Simulation summary

Task: estimate the HSE06 result for TlLi$_{2}$KF$_{6}$ in R3.
Answer: calculated electronic band gap 4.92 eV

Task: estimate the r2SCAN result for NaCuMgSe2 in P2/c.
Answer: calculated electronic band gap 2.46 eV

Q: What does HSE06 give for PdAuF5 in P-1?
A: The calculated electronic band gap is 1.89 eV.

Task: estimate the HSE06 result for LaRbGeSe$_{4}$ in P2$_{1}$.
Answer: calculated electronic band gap 2.53 eV

Q: What does HSE06 give for La$_{4}$B$_{6}$O$_{15}$ in C2/c?
A: The calculated electronic band gap is 6.53 eV.

Q: What does r2SCAN give for Bi$_{2}$Pd$_{7}$Te$_{2}$ in C2/m?
A: The calculated electronic band gap is 0.00 eV.

Task: estimate the r2SCAN+U+rVV10 result for Mn$_{2}$TlCs$_{3}$Cl$_{9}$ in P-3m1.
Answer: calculated electronic band gap 0.00 eV

Q: What does HSE06 give for PuCe$_{2}$Rb$_{3}$S$_{6}$ in C2/m?
A: The calculated electronic band gap is 2.60 eV.

Task: estimate the HSE06 result for potassium orthonitrate (K$_{3}$NO$_{4}$) in Pnma.
Answer: calculated electronic band gap 5.63 eV

Task: estimate the HSE06 result for CuHf4N3 in R-3m.
Answer: calculated electronic band gap 0.00 eV

Q: What does HSE06 give for Y$_{3}$NdS$_{6}$ in P2$_{1}$/m (remark: 4f levels left out)?
A: The calculated electronic band gap is 1.86 eV.

Task: estimate the r2SCAN result for BeRbCsF$_{4}$ in P2$_{1}$/m.
Answer: calculated electronic band gap 7.45 eV